Calculated properties

Calculations on HfMnRuRh in F-43m with PET-OMat-S (machine-learned potential) yield a mean atomic volume of 16 Å³ per atom.
With MACE-MPA-0 (machine-learned potential), we obtain for Y2Ir2Cu in Immm (-1.5% axial strain in the [010] direction) a lowest ω_opt(Γ) (< 0 if imaginary) of 80.72 cm⁻¹.
With LDA, we obtain for Na8Se3O in Pm-3m (remark: doubtful) a mh* (harmonic average over directions) of 1.213 m₀.
With rVV10, we obtain for P in P-3m1 an electronic density of states near the Fermi level (within about 0.4 eV) of 0.137 states/eV per atom.
With GGA-PBEsol, we obtain for NbRh2Pd in P4/mmm an electronic density of states near the Fermi level (within about 0.2 eV) of 0.743 states/eV per atom, an average Fermi velocity of 3.462 10⁵ m/s, a VRH shear modulus G of 133.0 GPa, an aggregate Young's modulus Y (VRH) of 341.6 GPa, an elastic constant C11 of 392.9 GPa and an elastic constant C12 of 191.5 GPa.
Calculations on CsAgPo in P4/nmm with r2SCAN+D3(BJ)-ATM yield a mean atomic volume of 38 Å³ per atom.
With GGA-PBEsol, we obtain for BaHfP2 in C2/m a mean atomic volume of 24 Å³ per atom.
Calculations on SnSe2 in I4/mmm with HSE06 (remark: doubtful) yield an electronic density of states near the Fermi level (within about 0.2 eV) of 0.480 states/eV per atom.
With GGA-PBEsol, we obtain for MgScCu4 in F-43m (-1% axial strain in the [111] direction) a mean atomic volume of 14 Å³ per atom.
With r²SCAN, we obtain for NaCu2VSe4 in P-42m a ρ of 3.897 g/cm³, a mean distance to the closest neighbouring atom of 2.416 Å, a unit cell dimension a of 5.569 Å, a lattice parameter c of 7.101 Å and a ⟨d⟩ from the Na site to its 4 NNs of 2.899 Å.
With rev-vdW-DF2, we obtain for Ti4Fe in I4/m (12 GPa) a mean atomic volume of 14 Å³ per atom.
With r2SCAN+rVV10, we obtain for Sn2TeMoS8 in P3m1 a ρ of 4.561 g/cm³, a mean distance to the closest neighbouring atom of 2.581 Å, a unit cell dimension a of 3.484 Å, a lattice parameter c of 24.84 Å and a ⟨d⟩ from the Te site to its 6 NNs of 2.678 Å.